Calculated properties

r2SCAN run on Al2Cr in Pnma, magnetic ordering: ferromagnetic finished: atomic volume = 14 Å^3/atom
PBEsol run on CoNi7Si2Ge2 in Pm finished: atomic volume = 11 Å^3/atom
EAM (force field) run on Cu2Ag2Co3 in Cm, at 5 GPa finished: atomic volume = 13 Å^3/atom
GAM run on Au4GeSb3 in Pm-3m finished: atomic volume = 25 Å^3/atom
mBEEF run on ordered Cd0.5Hg0.5S in R3m, (10-10)-plane biaxial strain: +1.5% finished: atomic volume = 26 Å^3/atom
r2SCAN run on TaNa2CsSe3O in Cm, at 3 GPa finished: atomic volume = 26 Å^3/atom
optB88-vdW run on MgK2Cl2I2 in I4/mmm finished: atomic volume = 31 Å^3/atom
PBEsol run on CoScBC in Pmm2 finished: atomic volume = 11 Å^3/atom